{"formula": "CsTcP (cesium technetium phosphide)", "sg": "P4/nmm, #129", "xc": "r²SCAN", "remark": "the magnetic order is undecided", "net magnetic moment μ [μB per atom]": 0.00}